PBEsol run on SrAl₂ZrO₆ in R32, rhombohedral (remark: doubtful) finished: reciprocal of the direction-averaged inverse hole effective mass = 1.913 m_0
PBEsol run on GaAl₂B₃N₆ in Cm, monoclinic, uniaxial [100] strain of -3% finished: reciprocal of the direction-averaged inverse hole effective mass = 0.896 m_0, strain energy E_s = 10.72 meV per atom, stress along the uniaxial loading direction (positive for tension) = -14.02 GPa
LDA run on InB₅N₆ in R32, rhombohedral finished: reciprocal of the direction-averaged inverse hole effective mass = 0.915 m_0
PBEsol run on YAlO₃ in Imma, orthorhombic, uniaxial [001] strain of +1.5% finished: reciprocal of the direction-averaged inverse hole effective mass = 0.961 m_0, strain energy E_s = 2.478 meV per atom, stress along the uniaxial loading direction (positive for tension) = 5.493 GPa
LDA run on h-BN in P6₃/mmc, hexagonal, uniaxial [112̄0] strain of +2%, laterally clamped (remark: doubtful) finished: reciprocal of the direction-averaged inverse hole effective mass = 0.991 m_0
PBEsol run on ZrSnSi₂O₈ in Immm, orthorhombic, -4.5% (001) biaxial strain finished: reciprocal of the direction-averaged inverse hole effective mass = 1.579 m_0, strain energy E_s = 108.4 meV per atom, average in-plane stress (σ_xx + σ_yy)/2 (tensile > 0) = -41.61 GPa
LDA run on ScGaAlN3 in I4mm finished: reciprocal of the direction-averaged inverse hole effective mass = 0.311 m_0
PBEsol run on W₃MoO₁₂ in Pmm2, orthorhombic, +1.5% (100) biaxial strain (remark: doubtful) finished: reciprocal of the direction-averaged inverse hole effective mass = 1.621 m_0
mBJ run on InGaScAlO₆ in Cm, monoclinic (remark: doubtful) finished: reciprocal of the direction-averaged inverse hole effective mass = 2.708 m_0
PBE run on Ca2ZnN2 in I4/mmm, +2.4% biaxial strain in the (001) plane, other dimensions held finished: reciprocal of the direction-averaged inverse hole effective mass = 0.813 m_0, strain energy E_s = 8.752 meV per atom, average in-plane stress (σ_xx + σ_yy)/2 (tensile > 0) = 3.651 GPa
PBE run on HfSiC₂ in P3m1, trigonal, lattice parameters set to TiSiC₂ values finished: reciprocal of the direction-averaged inverse hole effective mass = 1.898 m_0
revPBE+D3(BJ) run on CaSeO₄ in F4̄3m, cubic (remark: doubtful) finished: reciprocal of the direction-averaged inverse hole effective mass = 1.899 m_0